We ran r²SCAN on C-on-O substitutional defect near the amorphous HfO2/amorphous InGaZnO4 heterointerface (3.7 Å into the a-InGaZnO4 from interface 2) (remark: one site in one model; shallow levels aren't counted; includes a wider rearrangement of the stack) and found that its charge state stable throughout the band gap of amorphous InGaZnO4 is 6 e.